Computed values

The (010) face of InGaAlSb3 [Imm2] (4.4 Å thick film) was studied in PBEsol, where its mean distance to the nearest neighbour equals 2.650 Å, its distance between the film's outermost nuclei equals 3.670 Å and its shortest distance between two atoms equals 2.604 Å.